Compound  Symmetry  Method  Minimum center-to-center spacing of two waveguides at a wavelength of 450 nm [nm]
BiNbO4  C2/c  MPB, on r²SCAN with the gap of HSE06  480